crystal, symmetry, case, method, theoretical VBM–CBM gap [eV]
Ca2 F1 P1, Pmmn, under biaxial strain of +1% in the (001) plane, PBEsol+D3, 1.1
Al7 N2 P5, R3m, in the Ga7N2P5 lattice, HISS, 1.5